NaSr3Sb2H (Immm), (100) surface, 11.8 Å film by r2SCAN => specific surface energy 0.9 J m-2
BiSn$_{3}$In (P2$_{1}$/m, No. 11), (001) facet, 8.7 Å film by mBEEF (remark: doubtful: it includes the strain energy of another functional's geometry) => specific surface energy 0.3 J m-2
SiO$_{2}$ (silicon dioxide) (R32, No. 155), (10-10) facet, 4.6 Å film by LDA => specific surface energy 1.2 J m-2; vs measured: SiO2 (quartz, P3121): surface energy 1.03 J/m² ((10-10) face)
Zn$_{5}$Sc$_{4}$Sr (P4/mmm, No. 123), (110) facet, 4.8 Å film by PBEsol => specific surface energy 1.2 J m-2
V2NbTa2C5 (I4/mmm), (110) surface, 6.5 Å film by r2SCAN+SOC => specific surface energy 1.4 J m-2
Hf2Ni3CuAl2 (P3m1), (11-20) surface, 4.1 Å film by HSE06 (remark: doubtful: it includes the strain energy of another functional's geometry) => specific surface energy 2.1 J m-2
Al$_{4}$InP$_{5}$ (I-4, No. 82), (100) facet, 13.1 Å film by HSE06 => specific surface energy 1.7 J m-2
NiIrScMg (F-43m, No. 216), (110) facet, 8.8 Å film by PET-OMat-S (machine-learned potential) => specific surface energy 1.4 J m-2